| Crystal | Space group | Case | Functional | Result |
|---|---|---|---|---|
| K5BaSrSb3 | I-4m2 | - | PBEsol | conduction-band effective mass 0.16 m_0 |
| YTi2Ga4 | I4/mmm | (101) surface, 8.3 Å film | LDA | E_surf 1.6 J m⁻² |